Task: estimate the hybrid DFT (HSE06) result for Tl2Pd3Se4 (Fmmm) (remark: doubtful: it includes the strain energy of another functional's geometry).
Answer: E_form -0.50 eV per atom